Simulation summary

1. tetragonal zirconium(IV) oxide: r²SCAN static dielectric constant 56.7; vs observed: static permittivity = 26 (tetragonal, ceramic, 298 K, at 100 kHz)
2. SrGa2O4 (P21/c): r²SCAN static dielectric constant 9.9; vs observed: static permittivity = 9.2 (ceramic, microwave frequency, sintered at 1275 C)
3. CdCl2-type nickelous iodide: PBE+U static dielectric constant 6.8; vs observed: static permittivity = 6.2 (along c, infrared reflectivity)
4. pyrite ferrous disulfide (Pa3̄): r²SCANh static dielectric constant 12.4; vs observed: static permittivity = 26.31 (infrared reflectivity oscillator fit)